zinc-blende Si₀.₅Ge₀.₅, Cr on the Si site, an ordered alloy, charge -1, spin 3/2, about C3v symmetry, nucleus: Cr with 4 Ge at 2.45 to 2.46 Å, part of the defect and with the most spin by r²SCAN on HSE06 geometries (remark: not checked against measurements; may be spin-contaminated) => chromium-53 nuclear quadrupole coupling constant (NQCC) 30.7 MHz
anatase titanium(IV) oxide, Cr on the Ti site, charge 0, spin 1, about C2v symmetry, nucleus: Cr with 6 O at 1.77 to 2.06 Å, part of the defect and with the most spin by r²SCAN on HSE06 geometries (remark: not checked against measurements) => chromium-53 nuclear quadrupole coupling constant (NQCC) 23.3 MHz
gallium monophosphide, Cr on the Ga site, charge 0, spin 3/2, about C3v symmetry, nucleus: Cr with 4 P at 2.36 to 2.38 Å, part of the defect and with the most spin by HSE06 (remark: not checked against measurements) => chromium-53 nuclear quadrupole coupling constant (NQCC) 31.6 MHz, asymmetry parameter of the electric-field-gradient (EFG) tensor 0.00